| Crystal | Space group | Method | Smallest same-spin direct gap from G0W0 on top of HSE06 [eV] | Exchange splitting of the conduction band minimum from G0W0 on top of HSE06 [eV] | G0W0 quasiparticle band gap with an HSE06 starting point [eV] | Valence band edge spin splitting (HSE06+G0W0) [eV] |
|---|---|---|---|---|---|---|
| vanadium sulfide (V5S8) | #12 | G₀W₀@HSE06 | 1.07 | 0.00 | 0.95 | 0.00 |